Sr2TiN2Br2 (space group I4/mmm)
functional: PBEsol
formation energy: -1.66 eV/atom

Pb2ZrNbO6 (space group Fm-3m, cubic)
functional: PBE
formation energy: -2.23 eV/atom

VNiAu (space group Imm2, orthorhombic)
functional: rSCAN
remark: doubtful: it includes the strain energy of another functional's geometry
formation energy: -0.06 eV/atom

MgHg3O4 (space group Pm, monoclinic)
functional: revTPSS
remark: doubtful: it includes the strain energy of another functional's geometry
formation energy: -0.74 eV/atom